Computed values

Q: What does DFT-r2SCAN give for Cu₂MgSnTe₄ [I4̄]?
A: The incompressibility is 47 GPa.

Q: What does DFT-HSE06 give for CaSc₇V₇O₂₈(SO₄) [Fmm2]?
A: The calculated band gap is 4.4 eV.